Computed values

Task: estimate the DFT-r2SCAN result for dicalcium cuprate (Immm) (evaluated at temperature T = 600 K).
Answer: lattice thermal conductivity 4.8 W/(m K), isotopically pure lattice thermal conductivity 4.9 W/(m K), lattice thermal conductivity in 100 nm grains 4.0 W/(m K), lattice thermal diffusivity 1.5 mm²/s, isochoric heat capacity 3.17 MJ/(m³ K) and heat capacity weighted anharmonic linewidth percent of frequency 4.7

Q: What does DFT-r2SCAN give for iron mononitride (F-43m)?
A: The mean phonon frequency is 369 cm-1, the Debye temperature of the mean phonon frequency is 707 K, the widest phonon gap is 161 cm-1, the zero point energy is 68.5 meV/atom and the isochoric specific heat at 298 K is 0.537 J/(g K).

Task: estimate the r²SCAN+rVV10 result for B1 Ni1 Se3 (C2/m) (evaluated at temperature T = 300 K).
Answer: median speed (heat carriers along the worst direction) 1.4 km/s and median lifetime (heat carriers along the worst direction) 82 ps

Q: What does r²SCAN+U give for PbFeO(BO3) (Pnma) (at 300 K)?
A: The median free path (heat carriers) is 37 nm, the median speed (heat carriers) is 2.1 km/s and the median lifetime (heat carriers) is 16 ps.

Q: What does DFT-r2SCAN give for F6 Pd1 Sn1 (R-3) (evaluated at temperature T = 300 K)?
A: The frequency below which heat is carried (50%) is 47 cm-1 and the frequency below which heat is carried (90%) is 103 cm-1.

Task: estimate the DFT-HSE06 result for the Si 2p3/2 core level of fluorite-type nickel disilicide.
Answer: binding energy from the Fermi level 100.19 eV

Q: What does DFT-r2SCAN give for Al1 Cu1 S4 Ti1 (Imma) (evaluated at temperature T = 300 K)?
A: The lattice thermal conductivity within one 100 nm grain (a) is 3.0 W/(m K), the lattice thermal conductivity within one 100 nm grain (b) is 2.6 W/(m K) and the lattice thermal conductivity within one 100 nm grain (c) is 2.2 W/(m K).

Task: estimate the DFT-r2SCAN result for Ga1 Lu1 O3 (P6_3cm).
Answer: spontaneous polarisation 7.9 μC/cm², switching barrier upper bound 4.0 meV/atom, polar well depth upper bound 4.0 meV/atom, ideal switching field upper bound 10.5 MV/cm and non-polar reference's energy above the crystal 4.0 meV/atom